| compound | symmetry | case | functional | result |
|---|---|---|---|---|
| intermetallic V$_4$MoCr$_3$ | #47 | neutral vacant vanadium site (next to 4 Cr and 4 Mo), cell size N$_{atoms}$ = 32 | GGA-PBEsol | density of states within about 0.4 eV of the Fermi level 1.018 states/eV per atom |
| SrPdP (strontium palladium phosphide) | #109 | - | PET-OMAD-S (machine-learned potential) | formation energy -1.0 eV per atom |
| Tl$_4$InBr$_5$ (thallium indium bromide) | #87 | (110) face, 22.0 Å thick layer | GGA-PBEsol | surface energy 0.1 J/m² |
| ZnIn$_2$SnO$_6$ (zinc indium tin oxide) | #146 | neutral interstitial In, 40 atoms per supercell, pure elements as reference | PET-OMat-S (machine-learned potential) | formation energy 3.9 eV |